According to r2SCAN, Ca₃STe₂ in #164 has a bulk modulus B of 46 GPa.

At the HSE06 level, CdRb₄As₂ in #166 shows a bulk modulus B of 14 GPa.

According to SevenNet-l3i5 (machine-learned potential), Cd₆Se₄TeS in #21 has a volume of 30.2 Å3/atom.

At the vdW-DF level, yttrium oxychloride (YOCl) in #59 shows a calculated energy band gap of 5.12 eV.

At the r2SCAN level, Cu₃BaO₄ in #65 ([001] axis strained uniaxially by +2.25%) shows a first-shell Ba bond distance (max.) of 2.832 Å and a mean transverse normal strain of -0.188 %.

According to PBEsol, CuZn₇O₈ in #123 (under biaxial strain of -1% in the (110) plane) has a volume of 9.5 Å3/atom.

According to HSE06, Cd₂UO₅ in #15 (under biaxial strain of +1% in the (001) plane) (remark: doubtful) has an electron band mass of 9.13 mₑ.

At the MACE-MPA-0+D3(BJ) (machine-learned potential) level, MnCdSe₂ in #8 shows a Debye temperature (elastic) of 163.1 K.

At the PBEsol+D3(BJ) level, Rb₃SbF₆ in #146 (under biaxial strain of +2% in the (0001) plane) (remark: doubtful) shows an electron band mass of 2.15 mₑ.

According to r²SCAN+D3(BJ), PbCd₂ in #225 (remark: doubtful: it includes the strain energy of another functional's geometry) has a ΔHf of 0.15 eV/atom.

According to PBEsol, Ba2In7Sn in P-4m2 (-1% uniaxial strain along [110]) has a calculated energy band gap of 0.00 eV.

At the r2SCAN level, Mg₃Be₂Se₂Te₃ in #160 (under biaxial strain of +2% in the (0001) plane) shows an electron band mass of 0.26 mₑ.

According to PBEsol, Ag2CuSnTe4 in Ama2 has a volume of 29.9 Å3/atom.

According to PBEsol, La4CuAg2In in R-3m has a density of states within about 0.2 eV of the Fermi energy of 1.019 states/eV per atom.

According to HLE17, AgCu₃Zr₂Ge₄ in #21 (in the Zr₂Cu₃AgSi₄ lattice) has a calculated energy band gap of 0.00 eV.

At the r2SCAN level, PdPtCoCu in #47 (remark: doubtful: it includes the strain energy of another functional's geometry) shows a ΔHf of -0.10 eV/atom.

At the PBEsol level, Sn₄PbSe₅ in #87 (in the PbSn₄S₅ lattice) shows a mean distance to the closest neighbouring atom of 2.868 Å and an average distance from the Se site to its 6 nearest neighbors of 2.891 Å.

According to PET-OMAD-S (machine-learned potential), SnCoCuSe₄ in #74 (under biaxial strain of +2% in the (001) plane) has a volume of 20.7 Å3/atom.

At the PBEsol+DMFT level, Ga₄Fe₅Mn in #123 ([100], [001] shear strain component = +1.12%) shows a highest long-lived on-site d-electron moment in the paramagnetic (PM) phase of 2.225 Bohr magnetons and a largest instantaneous d-shell magnetic moment of 2.773 Bohr magnetons.

According to OFR2, WPtS₄ in #166 has a density of states within about 0.2 eV of the Fermi energy of 0.204 states/eV per atom.

According to r2SCAN, InMnVF6 in P312 (-3.6% uniaxial strain along [11-20]) (remark: doubtful: the cells may be in different spin or electronic states, so their differences needn't come from the stated change) has a strain energy Es of -22.97 meV/atom.

At the GFN1-xTB (tight binding) level, Mo₃SnS₂Se₆ in #187 (remark: doubtful: it relaxed to a cell whose proportions differ from the given one's by over 8%) shows a volume of 19.2 Å3/atom.

According to r2SCAN, GaFeMnMo in #216 has a ΔHf of 0.10 eV/atom.

According to HSE06, MoAl₆O₁₂ in #148 has a ΔHf of -2.77 eV/atom.